PBEsol gives the band of the N-H stretch of NH bonded to N and two Ru (one mode per cell) at the reacting site after the step N2H4 → NHNH2* + H* (N2H4 dissociates at a bond to H) on clean Ru(0001) surface (cell covering 1.0 square nanometres) (remark: such values missed their lab check in r2SCAN+rVV10; the product may have lower forms) a harmonic frequency of 3326 1/cm.

PBEsol gives perovskite (SrTiO3)_8 containing 1 substitutional C at Ti positions (stress-free, space group P1, pseudocubic axes a ≤ b ≤ c, single domain at 0 K and fixed strain) (remark: the same calculation in r2SCAN+rVV10 missed its lab check; the cell is polar, so this may be a frozen ferroelectric's response; omits the quantum motion that keeps real SrTiO3 non-polar) a mean static relative permittivity of 111, a static dielectric tensor component εaa of 147, a static dielectric constant along b of 88.1 and a static dielectric constant along c of 96.5.

ωB97M-V//ωB97X-D3(BJ) predicts that dissociative electron ionisation of an isolated Mg(CF3)Cl molecule into MgCl⁺, neutral CF3 and 2 outgoing electrons (remark: not checked against measurements) has an Eth (thermochemical, 0 K) of 10.54 eV.

ωB97M-V/C-PCM//B3LYP-D4 gives the InCl2(H2O)-AsH2 + H2O2 reaction in water (In–As bond oxidation, cluster model of InAs) (microsolvated by 3 additional H2O, etchant at 1 M, multistep oxidative route, not the lowest identified) (remark: this method missed its lab check; rough, as a constrained structure stands in for a saddle; probably too high, as this functional overestimates saddles with a long O-O bond; the metal has fewer neighbors than in many solids, so may react far more easily than its film; the metal may hold too few waters; ωB97M-V's barriers on metals are below measured ones) a free energy of activation ΔG_act (25 °C, max. rise from reactants or any prior minimum) of 133.4 kJ/mol.

r2SCAN ΔSCF on HSE06 geometries predicts that an N atom (bonded to 2 Si at 1.62 to 1.65 Å with an angle of 140°; 3.2 Å from the defect's centre; 2.5 Å into the amorphous Si3N4 from the interface) at a Si dangling bond (backed by two N and one O) (charge -1; 0.2 Å into the amorphous Si3N4 from the interface) in a stack of SiO2/Si3N4 (remark: atoms' shifts narrowly missed their lab check; one small model of the interface) has an EB(N 1s, with defect) − EB(N 1s, same atom without defect) of -2.50 eV.

PBEsol predicts that polar orthorhombic (Pca21) HfO2 with Ca on 3.12% of the cation sites and compensating vacancies on 1.56% of the O sites ((001) film at -1% biaxial strain, one quasi-random Hf31CaO63 cell) (remark: not checked against measurements) has a cell length a of 5.180 Å, a b of 4.971 Å and a c-axis lattice parameter of 5.096 Å.

r2SCAN gives fluorine-doped R3m InGaZnO4 with a dopant concentration of 1.4×10²¹ cm⁻³ (2.78% of the oxygen sites) (crystal with Ga and Zn in separate layers, periodic array of neutral dopants, site beside 1 Ga and 3 Zn, at the undoped r2SCAN lattice, site symmetry m, no spin-orbit coupling) (remark: not checked against measurements; another form is close in energy, and other methods may prefer it) a penetration of the Fermi level into the conduction band of 1.331 eV.

HSE06 gives Fe_i in ZnInGaO4 [R3m] (ordered cell, defect charge +3, 2S = 5) a Fe–O distance (5th to 6th nearest O atoms) of 2.28 Å, a Fe–O stretching force constant for the 5th to 6th nearest O atoms of -1.5 eV/Å², a nearest-neighbor Fe–Zn distance (3 Zn atoms) of 2.46 Å and a spring constant along the Fe–Zn axis for each of the 3 nearest Zn atoms of 6.6 eV/Å².

ωB97M-V//ωB97X-D3(BJ) gives the gas-phase dissociative ionization e⁻ + Sn(SMe)4 → Sn(SMe)3 + SMe⁺ + 2 e⁻ (remark: not checked against measurements) an Eth (thermochemical, 0 K) of 12.01 eV.

r2SCAN + T-matrix and Boltzmann transport gives Ni_C in 4H-SiC (1×10²⁰ cm⁻³ neutral defects on carbon k sites in 4H) (remark: this method missed its lab check) a κ_lat perpendicular to c at 300 K of 125 W/m·K and a lattice thermal conductivity along the c axis at 300 K of 114 W/m·K.

r2SCAN+rVV10//rev-vdW-DF2 predicts that SiBr2N(CH3)2 adsorbed on Si-terminated ZrSi2(021) (axes c < a < b) (remark: the same calculation in rev-vdW-DF2 missed its lab check) has an E_form relative to CH4, NH3, SiH4, HBr and H2 gases of -1.45 eV.

r2SCAN predicts that the Σ9 (552)/(-1-12)[1-10] asymmetric tilt grain boundary in CsCl-type RuAl (remark: not checked against measurements) has a γGB of 1.738 J/m2 and an area-normalised excess volume of 0.34 Å.

ωB97M-V/SMD//B3LYP-D4 with 12 explicit outer waters plus a DLPNO-CCSD(T) correction found without them predicts that the aqueous equilibrium [Cu(H2O)4]⁺ + C6H15NO3 ⇌ [Cu(C6H15NO3)(H2O)]⁺ + 3 H2O (ligand, in any protonation state: triethanolamine) (remark: the same calculation in ωB97M-V/SMD missed its lab check; the method's mean absolute error on like measurements is 2.3 log units) has a log10 K_assoc at T = 25 °C of 7.8.

rev-vdW-DF2//r2SCAN+rVV10 predicts that the etch step (*Si)Si(OH)3 + H2O(g) + NH3(g) → *SiH + NH3(g) + Si(OH)4(g) (H2O breaking the last Si-Si back bond, with NH3 as the proton's relay; once the site has reacted with 2 H2O) on Si(111), with one H on each top Si atom (1.15 nm² cell) (remark: r2SCAN+rVV10 missed its lab check on barriers; a higher saddle may lie on the way; may include the relief of strain in an etched pit) has a ΔE‡_rev (adsorbed products → TS) of 1.60 eV.

transition-state theory on optB88-vdW//r2SCAN+rVV10 predicts that the reaction O-H* + Hf(MeCp)2Me2 → O-Hf(MeCp)Me2* + MeCpH (Hf(MeCp)2Me2 = dimethylbis(methylcyclopentadienyl)hafnium) on β-Si3N4(0001) surface terminated with 6.0 OH nm⁻² and 6.0 NH nm⁻² (1.50 nm² periodic slab, gas held at 10 Pa) (remark: r2SCAN+rVV10 missed its lab check on sticking probabilities; a lower path may exist; the slab has a lower form; with estimated vibrations) has a log10 of the surface reaction rate constant relative to the adsorbed state, k in s⁻¹, T = 250 °C of -2.2.

r2SCAN+rVV10//rev-vdW-DF2 predicts that an adlayer of cod on Si-terminated IrSi(011) (axes b < a < c) (1.57 nm² cell, cod: 1,5-cyclooctadiene) (remark: not checked against measurements) has an average chemisorption or physisorption energy per adsorbate at 0.6 per nm², negative if bound of -2.36 eV, an average chemisorption or physisorption energy per adsorbate at 1.3 per nm², negative if bound of -2.31 eV, an average chemisorption or physisorption energy per adsorbate at 1.9 per nm², negative if bound of -2.17 eV, an average chemisorption or physisorption energy per adsorbate at 2.5 per nm², negative if bound of -2.06 eV, an average chemisorption or physisorption energy per adsorbate at 3.2 per nm², negative if bound of -1.61 eV and an average chemisorption or physisorption energy per adsorbate at 3.8 per nm², negative if bound of -1.32 eV.

LAK on r2SCAN geometries gives an O atom (bonded to 2 In and 2 Zn; 3.07 Å from the defect) at an O vacancy (charge +2; the missing O was bonded to 2 In and 2 Zn; nearest metals In at 2.1 Å, Zn at 2.6 Å, Zn at 2.6 Å, In at 2.7 Å and Zn at 3.2 Å) in non-crystalline In-Zn oxide of metal composition In:Zn = 1:3 (remark: such values missed their lab check; a learned potential made the glass; includes a lasting rearrangement of the glass) a ¹⁷O QCC (C_Q) of 1.08 MHz.

DD-PBE0 on HSE06 geometries gives the H_i–O_i center in HfO2 [Pca21] (charge 0, spin 1/2, about C1 symmetry, nucleus: O with 2 O at 2.05 to 2.29 Å and 3 Hf at 2.08 to 2.22 Å, part of the defect and with the most spin) (remark: this charge is never the stable one; the electron may be partly the host's own) an isotropic hyperfine interaction with the oxygen-17 nucleus of -51.0 MHz, a ¹⁷O anisotropic hfi parameter (A∥ − a)/2 of -89.0 MHz, an electric quadrupole interaction constant eQV_zz/h of O-17 of -8.11 MHz and a site spin magnetisation (Voronoi-cell integration) of 0.544 electrons.

r2SCAN+rVV10 gives ZrO2 (polar orthorhombic, Pca2_1) co-doped with Gd on 12.5% and Ti on 6.25% of cation sites, with charge-compensating vacancies on 3.12% of the O sublattice (zero external stress, random alloy modelled by one Zr26Gd4Ti2O62 SQS) (remark: not checked against measurements; the polar phase is strongly distorted) an isotropic aggregate bulk modulus, (KV + KR)/2 of 203 GPa and a modulus of rigidity (Hill average) of 88 GPa.

PBE0-D3(BJ) predicts that gaseous MgCp2(NCMe) (NCMe: acetonitrile) has a d_min(Mg-C), central atom to ligand of 2.383 Å, a longest magnesium-carbon distance from centre to ligand of 2.446 Å, a r(Mg-N) between the central atom and the ligand of 2.195 Å, an intrinsic atomic orbital (IAO) charge of the central Mg atom of 1.75 e and a net Bader charge on the Mg center of 1.74 e.

PBEsol gives baddeleyite-type (P21/c) ZrO2 with Ca substituting 3.12% of the cations, dopant-compensating vacancies on 1.56% of the O sites and additional uncompensated vacancies on 1.56% of the O sites (zero external stress, random alloy modelled by one Zr31CaO62 SQS) (remark: not checked against measurements) a short lattice constant of the pseudocubic cell of 5.136 Å, a bpc (apc ≤ bpc ≤ cpc) of 5.212 Å and a longest cell edge in the pseudocubic setting of 5.300 Å.

r2SCAN-D4//ωB97X-D3(BJ) gives the gas-phase reaction Al(CH3CH(CH3)O)(CH3)2 + cyclo[CH2SiH2CH2SiH2] → Al(CH2SiH2CH2SiH2CH3)(CH3CH(CH3)O)(CH3) (second reactant: a molecular model of a carbosilane ring of two Si; surface modeled: a low-k organosilicate) (remark: not checked against measurements; the new group bends back onto the metal, which a surface may not allow) a 298 K reaction enthalpy of -118.9 kJ/mol.

HSE06 on r2SCAN geometries predicts that a Zn atom (bonded to 4 O; 3.93 Å from the defect) at an O vacancy holding one H (charge +1; as H on metal; the missing O was bonded to 4 In; nearest metals In at 1.9 Å, In at 2.3 Å, In at 2.3 Å, In at 2.4 Å and In at 3.8 Å) in amorphous In-Ga-Zn-O (In:Ga:Zn = 5:1:6) (remark: such values missed their lab check; a learned potential made the glass) has a ⁶⁷Zn NQCC (C_Q) of 14.2 MHz.

B3LYP-D4/C-PCM predicts that the second transition state in the aqueous cleavage of the Si-H bond of Si(SiH3)(CH3)(OH)-H (a cluster model of silicon with carbon) by OH⁻ (3 further explicit waters, etchant at 1 mol/L, associative path; at this point: Si-H breaks and 2 H transfers) has a Si–H(leaving group) distance of 2.302 Å and a magnitude of the imaginary vibrational frequency of 273 1/cm.